MoReS8Ta2 (Cm), ε_biax = -1.2% in the (100) plane | r²SCAN+D3(BJ) | lattice constant a: 12.39 Å | lattice constant b: 3.203 Å | lattice constant c: 11.04 Å | density: 6.902 g/cm³ | mean distance to the nearest neighbour: 2.404 Å | shortest distance from S to its first shell of neighbours: 2.377 Å